According to Boltzmann equation in PET-MAD, on a structure that the potential relaxed and DFT didn't, Li2ZnMo2N4 (space group R-3m) (temperature: 300) has an average lattice thermal conductivity at 300 K from the Boltzmann transport equation with a machine-learned potential of 21.13 W/(m·K), a lattice thermal conductivity along the most conductive direction at 300 K from the Boltzmann transport equation with a machine-learned potential of 30.46 W/(m·K), a smallest principal value of the MLIP-based BTE lattice thermal conductivity tensor at 300 K of 2.49 W/(m·K), a κph anisotropy ratio (max/min, 300 K, MLFF + BTE) of 12.25, an average lattice thermal conductivity without isotope scattering at 300 K from the Boltzmann transport equation with a machine-learned interatomic potential of 24.87 W/(m·K) and a mean frequency-normalised phonon linewidth at 300 K from MLIP-based Boltzmann transport of 0.7 %.
At the r2SCAN meta-GGA level, Li₃Pb₇ (space group P6₃mc) shows a magnetic moment of 0.00 μB/atom.
According to HSE06 hybrid DFT, SrInGaO₄ (space group I4̄) has a magnetic moment of 0.00 μB/atom.
According to r2SCAN meta-GGA, Ba₃In₂N₄ (space group Pnna) has a ρ of 6.26 g cm⁻³, a decomposition energy ΔEd (compound minus competing phases) of 204 meV/atom and an E_coh of 3.81 eV atom⁻¹.